## Fe2PtPd (Pmm2), treated as non-magnetic
PBEsol results
lattice constant a: 3.668 Å
lattice constant b: 3.694 Å
lattice constant c: 10.98 Å
density: 13.84 g/cm³
mean distance to the nearest neighbour: 2.531 Å